{"compound": "O vacancy with added S near the amorphous SiO2/amorphous InGaZnO4 interface (model 2)", "system": "within non-crystalline InGaZnO4, 6.6 Å from interface no. 1", "method": "DFT (r2SCAN)", "remark": "one site in one model; a metastable level in HSE06; the glass itself may hold the carrier; the same calculation in HSE06 missed its lab check", "Et − Ev (+2/+1), a-InGaZnO4 [eV]": 1.13}